First-principles data

[HSEsol] SnSi6C in Cm, (010) surface, 7.3 Å film: ionization potential (IP) = 4.8 eV
[PBEsol+D3(BJ)] MgSiO3 post-perovskite in Cmcm, (110) surface, 10.3 Å film: ionization potential (IP) = 5.9 eV
[HISS] Cs2YbCl4 in I4/mmm, (100) surface, 5.3 Å film: ionization potential (IP) = 4.5 eV
[WC] rhombohedral As1 Ga2 N1 in R3m, (11-20) face, film thickness 7.2 Å: ionization potential (IP) = 4.9 eV
[r2SCAN+D3(BJ)] trigonal I6 Li2 Pd1 in P-31m, atomically thin sheet, thickness of 2 layers: ionization potential (IP) = 6.4 eV
[optPBE-vdW] monoclinic Cs2 Pb1 Sn2 Te4 in C2/m, (010) face, film thickness 8.8 Å: ionization potential (IP) = 4.6 eV
[sX-LDA] HfS2, Ti substituting for Hf in a sheet, 11.1% Ti: ionization potential (IP) = 6.8 eV
[DFT (r2SCAN)] cubic Ca1 Na1 P1 in F-43m, (110) face, film thickness 19.0 Å: ionization potential (IP) = 3.9 eV
[HISS] monoclinic In4 N5 Sc1 in Cm, (010) face, film thickness 5.3 Å: ionization potential (IP) = 5.6 eV
[r2SCAN+D4] monoclinic As2 Ga2 In1 Sb1 in Cm, (010) face, film thickness 10.5 Å: ionization potential (IP) = 5.0 eV
[hybrid DFT (HSE06)] tetragonal Mg1 Na2 Se4 Sn1 in I-4, (100) face, film thickness 17.2 Å: ionization potential (IP) = 6.5 eV
[DFT (PBEsol)] NaFeGe2O6 pyroxene, (001) face, film thickness 5.3 Å (remark: not the ground state): ionization potential (IP) = 6.3 eV
[DFT (PBEsol)] TiO2, (001) film, about 7 Å thick: ionization potential (IP) = 5.7 eV
[r2SCAN+rVV10] monoclinic Be2 Te3 Zn1 in Cc, (010) face, film thickness 6.1 Å: ionization potential (IP) = 5.6 eV
[DFT (PBEsol)] Pt1 Se1 Sn1, (100) surface slab, ca. 9 Å thick, outermost tin exchanged for germanium: ionization potential (IP) = 4.8 eV
[DFT (PBEsol)] HfZrSnSe6, sheet: ionization potential (IP) = 5.7 eV
[hybrid DFT (HSE06)] cubic O1 Ra1 in Fm-3m, (110) face, film thickness 16.0 Å: ionization potential (IP) = 3.1 eV
[r2SCAN+rVV10] MnS6F2 in C2/m, sheet, 2 layers (remark: not the ground state): ionization potential (IP) = 5.5 eV
[DFT (PBEsol)] Cu2HgGeS2Te2 in Fmm2, (110) surface, 5.8 Å film: ionization potential (IP) = 5.5 eV
[HISS] K2CuNbSe4 in Fddd, (010) surface, 13.4 Å film: ionization potential (IP) = 5.5 eV
[HISS+SOC] orthorhombic H1 K1 Pd1 in Cmcm, (100) face, film thickness 10.9 Å: ionization potential (IP) = 3.9 eV
[HSE12s] triclinic Cl3 Rb1 in P-1, (100) face, film thickness 22.0 Å (remark: doubtful: the run may have ended in a false, metastable or unconverged electronic or spin state): ionization potential (IP) = 8.0 eV
[hybrid DFT (HSE06)] orthorhombic Br1 F3 K2 Pd1 in Amm2, (010) face, film thickness 9.9 Å: ionization potential (IP) = 6.1 eV
[DFT (PBEsol)] tetragonal O4 Pb1 Zr1 in I41/a, (110) face, film thickness 5.5 Å: ionization potential (IP) = 5.9 eV
[r2SCAN+D3(BJ)] monoclinic O4 Sb1 Sc1 in P21/c, (001) face, film thickness 10.5 Å: ionization potential (IP) = 7.1 eV
[DFT (r2SCAN)] monoclinic Ag1 Cs1 S3 Te1 in P21/c, (001) face, film thickness 12.2 Å: ionization potential (IP) = 4.5 eV
[hybrid DFT (HSE06)] monoclinic Ca2 Ge3 O8 in C2/m, (110) face, film thickness 5.1 Å: ionization potential (IP) = 8.0 eV
[DFT (PBEsol)] MgSnAt4, neutral At vacancy (next to 1 Mg and 2 Sn) in a sheet, 36-atom cell: ionization potential (IP) = 4.3 eV
[DFT (r2SCAN)] orthorhombic Co1 O3 Rb2 in Cmce, (001) face, film thickness 13.0 Å (remark: not the ground state; doubtful: the cells may be in different spin or electronic states, so their differences needn't come from the stated change): ionization potential (IP) = 3.3 eV
[DFT (PBEsol)] MgB2S4 in I4/m, (101) surface, 12.3 Å film: ionization potential (IP) = 6.2 eV
[HISS] CBiO3 in R-3m, sheet, 1 layer: ionization potential (IP) = 6.2 eV
[r2SCAN+rVV10] InAlPSb in R3m, (11-20) surface, 10.5 Å film: ionization potential (IP) = 4.9 eV